DFT results

[HSE06] ZnGaAsS in Pmn2_1: calculated band-gap energy = 1.91 eV
[r²SCAN+D4] TaNbS4 in Pm: shear modulus = 30 GPa, Young modulus = 74 GPa
[r²SCAN+rVV10] Mg2CdZnS4 in Pmn21: compression modulus = 66 GPa
[r²SCAN+rVV10] In2Te5(I): mass per unit volume = 5.87 g/cm^3, E_compound − E_competing phases = -6 meV atom⁻¹, atomisation energy per atom = 2.85 eV/atom